Computed values

Within DFT (r2SCAN), Au$_2$BaMgSn (I$\bar{4}$m2) is found to have a G of 21.4 GPa, an E-modulus of 57.5 GPa, a ν of 0.34, a ρ of 8.76 g/cc, a hydrostatic bulk modulus of 61.1 GPa and a Ranganathan–Ostoja-Starzewski anisotropy index of 0.71.
Within r2SCAN+rVV10, zinc blende AgI is found to have a G of 4.1 GPa, an E-modulus of 11.7 GPa, a ν of 0.44, a ρ of 5.63 g/cc, a hydrostatic bulk modulus of 32.2 GPa and a Ranganathan–Ostoja-Starzewski anisotropy index of 1.9. Measurements on it find a density of 5.69 g/cm³ (miersite, cubic, 298 K, X-ray cell volume) and a bulk modulus of 24.3 GPa (cubic ZnS type, mean cation polyhedral modulus, equals crystal's by symmetry). Measurements on AgI (wurtzite, P63mc) find a Poisson's ratio of 0.413 (298 K, Hill average of measured single-crystal constants, ultrasonic pulse). Measurements on AgI (β, P63mc) find a shear modulus of 4.4 GPa and a Young's modulus of 12 GPa.
Bi$_2$MgO$_5$ (P2$_1$/c) was studied in DFT (r2SCAN), where its G equals 34.0 GPa, its E-modulus equals 88.2 GPa, its ν equals 0.30, its ρ equals 7.40 g/cc, its hydrostatic bulk modulus equals 62.8 GPa and its Ranganathan–Ostoja-Starzewski anisotropy index equals 2.2.
Within DFT (r2SCAN), AuSnZr$_6$ (Pm$\bar{3}$) is found to have a G of 64.1 GPa, an E-modulus of 162 GPa, a ν of 0.26, a ρ of 8.32 g/cc, a hydrostatic bulk modulus of 114 GPa and a Ranganathan–Ostoja-Starzewski anisotropy index of 0.25.
As$_3$La$_4$Sb (Pmmm) was studied in r2SCAN+rVV10, where its G equals 41.3 GPa, its E-modulus equals 103 GPa, its ν equals 0.24, its ρ equals 6.08 g/cc, its hydrostatic bulk modulus equals 67.1 GPa and its Ranganathan–Ostoja-Starzewski anisotropy index equals 0.91.
MgRuY$_2$ (P4/mmm) was studied in DFT (r2SCAN), where its G equals 28.6 GPa, its E-modulus equals 73.7 GPa, its ν equals 0.29, its ρ equals 5.20 g/cc, its hydrostatic bulk modulus equals 53.2 GPa and its Ranganathan–Ostoja-Starzewski anisotropy index equals 1.7.
Within DFT (r2SCAN), Al$_2$Eu$_3$P$_4$ (C2/c) is found to have a G of 35.6 GPa, an E-modulus of 88.5 GPa, a ν of 0.24, a ρ of 4.97 g/cc, a hydrostatic bulk modulus of 56.8 GPa and a Ranganathan–Ostoja-Starzewski anisotropy index of 0.51. When Al2Eu3P4 (phase not stated) is measured, the density is 4.858 g/cm³ (single crystal, 200 K, X-ray density, X-ray diffraction).
Within DFT (r2SCAN), TiNbRh2 (P4/mmm) is found to have a G of 85.9 GPa, an E-modulus of 228 GPa, a ν of 0.33, a ρ of 9.47 g/cc, a hydrostatic bulk modulus of 221 GPa and a Ranganathan–Ostoja-Starzewski anisotropy index of 0.46.